DFT results

[PBE0-D3(BJ)//ωB97X-D3(BJ)] product complex (PC) for the silylation Ni(CH₂CHCH₂)₂(g) + Si₂H₆(g) → Ni(CH₂CHCH₂)(SiH₃)(g) + SiH₃CH₂CHCH₂(g), singlet (remark: not checked against measurements): enthalpy at 298 K relative to the separated reactants = -56.5 kJ/mol
[PBE0-D3(BJ)//ωB97X-D3(BJ)] the reactant complex of the gas-phase ligand exchange MoH2Cp2 + AlI3 → MoHCp2I + AlHI2, singlet (remark: not checked against measurements): enthalpy at 298 K relative to the separated reactants = -143.8 kJ/mol
[r2SCAN-D4//ωB97X-D3(BJ)] product complex (PC) for the abstraction SiH₃N(CH₃)₂(g) + O(g) → SiH₂N(CH₃)₂(g) + OH(g), triplet (remark: not checked against measurements): enthalpy at 298 K relative to the separated reactants = -100.3 kJ/mol
[PW6B95-D3(BJ)//ωB97X-D3(BJ)] the product complex of the gas-phase ligand exchange ZrF4 + AlH3 → ZrHF3 + AlH2F, singlet (remark: not checked against measurements): enthalpy at 298 K relative to the separated reactants = -107.4 kJ/mol
[PW6B95-D3(BJ)//ωB97X-D3(BJ)] an intermediate of the gas-phase ligand exchange ZrF4 + AlH3 → ZrHF3 + AlH2F, singlet, with both the old and the new bonds (remark: not checked against measurements): enthalpy at 298 K relative to the separated reactants = -111.6 kJ/mol
[r2SCAN-D4//ωB97X-D3(BJ)] intermediate of the gas-phase ligand exchange ScCp3 + Al(CH3)3 → Sc(CH3)Cp2 + Al(CH3)2Cp, singlet, with both the old and the new bonds (remark: not checked against measurements): enthalpy at 298 K relative to the separated reactants = -45.7 kJ/mol
[PBE0-D3(BJ)//ωB97X-D3(BJ)] product complex of the gas-phase reaction Zr(N(CH3)2)4 + SiH3NHSiH3 → Zr(N(SiH3)2)(N(CH3)2)3 + HN(CH3)2, singlet; second reactant: a molecular model of an imide bridge; surface modeled: silicon nitride (remark: not checked against measurements): enthalpy at 298 K relative to the separated reactants = -97.6 kJ/mol
[r2SCAN-D4//ωB97X-D3(BJ)] prereaction complex for the insertion RhCl₃(g) + SiCl₂(g) → Rh(SiCl₃)Cl₂(g), singlet (remark: not checked against measurements; a ground state's spin is unsure): enthalpy at 298 K relative to the separated reactants = -131.4 kJ/mol
[PW6B95-D3(BJ)//ωB97X-D3(BJ)] the reactant complex of the gas-phase protolysis Ga(CH3)3 + H2O2 → Ga(CH3)2(OOH) + CH4, singlet (remark: not checked against measurements): enthalpy at 298 K relative to the separated reactants = -35.3 kJ/mol
[PW6B95-D3(BJ)//ωB97X-D3(BJ)] reactant complex of the gas-phase oxygen transfer RhCl(CO) + N2O → RhOCl(CO) + N2, triplet (remark: not checked against measurements): enthalpy at 298 K relative to the separated reactants = -22.3 kJ/mol
[PBE0-D3(BJ)//ωB97X-D3(BJ)] the product complex of the gas-phase ligand exchange TiCl4 + AlH(CH3)2 → TiHCl3 + Al(CH3)2Cl, singlet (remark: not checked against measurements): enthalpy at 298 K relative to the separated reactants = -82.7 kJ/mol
[PW6B95-D3(BJ)//ωB97X-D3(BJ)] product complex of the gas-phase abstraction Pt(CH3)2(cod) + OH → Pt(CH2)(CH3)(cod) + H2O, doublet; cod: 1,5-cyclooctadiene (remark: not checked against measurements): enthalpy at 298 K relative to the separated reactants = -108.6 kJ/mol
[PW6B95-D3(BJ)//ωB97X-D3(BJ)] reactant complex of the gas-phase ligand exchange Sn(N(CH3)2)4 + AlH3 → SnH(N(CH3)2)3 + AlH2(N(CH3)2), singlet (remark: not checked against measurements): enthalpy at 298 K relative to the separated reactants = -149.7 kJ/mol
[ωB97M-V//ωB97X-D3(BJ)] pre-reaction complex of the gas-phase ligand exchange TaF₅ + SiH₃N(CH₃)₂ → Ta(N(CH₃)₂)F₄ + SiH₃F, singlet (remark: not checked against measurements): enthalpy at 298 K relative to the separated reactants = -125.5 kJ/mol
[r2SCAN-D4//ωB97X-D3(BJ)] reactant complex of the gas-phase reaction Hf(CH3)2Cp2 + HOSiH2OSiH2OH → Hf(OSiH2OSiH2OH)(CH3)Cp2 + CH4, singlet; path: proton relay through the neighboring OH; second reactant: a molecular model of a pair of neighbouring silanols; surface modeled: silica (remark: not checked against measurements): enthalpy at 298 K relative to the separated reactants = -27.4 kJ/mol
[r2SCAN-D4//ωB97X-D3(BJ)] intermediate of the gas-phase ligand exchange Al(CH3CH(CH3)O)(CH3)2 + BH3 → AlH(CH3)2 + BH2OCH(CH3)2, singlet, with both the old and the new bonds (remark: not checked against measurements): enthalpy at 298 K relative to the separated reactants = -162.0 kJ/mol
[r2SCAN-D4//ωB97X-D3(BJ)] WCl₄I···AlClI₂ product complex formed by gas-phase ligand exchange between WCl₅ and AlI₃, doublet (remark: not checked against measurements; strong spin-orbit coupling is left out): enthalpy at 298 K relative to the separated reactants = -109.3 kJ/mol
[ωB97M-V//ωB97X-D3(BJ)] the reactant complex of the gas-phase insertion TiF4 + SiF2 → Ti(SiF3)F3, singlet (remark: not checked against measurements): enthalpy at 298 K relative to the separated reactants = -26.8 kJ/mol
[PW6B95-D3(BJ)//ωB97X-D3(BJ)] pre-reaction adduct of MoOF₄ with B(OH)(OSiH₃)₂ on the gas-phase route to MoO(OB(OSiH₃)₂)F₃ + HF, singlet; second reactant: a molecular model of boron's hydroxyl; surface modeled: silica (remark: not checked against measurements): enthalpy at 298 K relative to the separated reactants = -57.8 kJ/mol
[ωB97M-V//ωB97X-D3(BJ)] the reactant complex of the gas-phase protolysis MoF6 + HN(CH3)2 → Mo(N(CH3)2)F5 + HF, singlet (remark: not checked against measurements): enthalpy at 298 K relative to the separated reactants = -76.1 kJ/mol
[ωB97M-V//ωB97X-D3(BJ)] reactant complex of the gas-phase reaction Ru(C2H5)Cp(CO) + Si(OH)3(Si(OH)3) → Ru(Si(OH)3)2(C2H5)Cp(CO), singlet; second reactant: a molecular model of an oxygen vacancy, which is an Si-Si bond; surface modeled: silica (remark: not checked against measurements): enthalpy at 298 K relative to the separated reactants = -43.8 kJ/mol
[PW6B95-D3(BJ)//ωB97X-D3(BJ)] the reactant complex of the gas-phase abstraction Ru(PhEt)(chd) + OH → Ru(cyclo[CH2CHCHCHCHCH])(PhEt) + H2O, doublet; PhEt: ethylbenzene, chd: 1,3-cyclohexadiene (remark: not checked against measurements): enthalpy at 298 K relative to the separated reactants = -141.8 kJ/mol
[r2SCAN-D4//ωB97X-D3(BJ)] reactant complex of the gas-phase abstraction Ir(EtCp)(cod) + OH → Ir(cyclo[CH2CH2CHCHCH2CHCHCH])(EtCp) + H2O, doublet; cod: 1,5-cyclooctadiene (remark: not checked against measurements): enthalpy at 298 K relative to the separated reactants = -88.0 kJ/mol
[PBE0-D3(BJ)//ωB97X-D3(BJ)] pre-reactive complex for gas-phase ligand exchange between RhCl₃ and Al(C₂H₅)₃ to form Rh(C₂H₅)Cl₂ and Al(C₂H₅)₂Cl, singlet (remark: not checked against measurements; a ground state's spin is unsure): enthalpy at 298 K relative to the separated reactants = -133.5 kJ/mol